Computed values

Within DFT-r2SCAN, Li3Ca4RhN4 (Pm) is found to have a density ρ of 3.29 g/cm3, an E_compound − E_competing phases of 117 meV/atom and a cohesive energy per atom of 3.78 eV per atom.
FeOCl-type zirconium nitride iodide was studied in r2SCAN+D4, where its lowest zone-center optical phonon frequency equals 38 cm^-1 and its highest optical phonon frequency for q → 0 including the nonanalytic term equals 665 cm^-1.
Within DFT-r2SCAN, vanadium monohydride (I-4m2) is found to have a magnetic moment of 0.0 μB per atom.
Within DFT (LDA), GaAlO3 (R-3) is found to have a 1/α at 30.4 nm (TDDFT) of 17.8 nm, a 1/α at 58.4 nm (TDDFT) of 6.1 nm, a reflectivity at 30.4 nm (TDDFT) of 1.03 % and a reflectivity at 58.4 nm (TDDFT) of 24.2 %.
Within HSE06 with spin-orbit coupling, Hg3Ga2Te5Br2 (Amm2) is found to have a HSE06 Rashba coefficient α_R at the CBM of 1.07 eV Å, a single-axis share of the spin texture at the conduction band minimum in HSE06 of 94 %, a HSE06 overall share of conduction-band-edge spins along a single axis of 94 %, a valley splitting Δ_v of the valence band edge at the HSE06 level of 0.000 meV and an E_g^dir − E_g (HSE06+SOC) of 0.00 eV.
K2Na(BF4)3 (P212121) was studied in DFT-r2SCAN, where its optical permittivity ε_opt equals 1.68.
Within rev-vdW-DF2, ordered Rb0.5Na0.5SnP (P-3m1) is found to have an E_f of -0.3 eV per atom.
Within DFT-r2SCAN, copper(I) chloride (P3121) is found to have a magnetic moment of 0.0 μB per atom.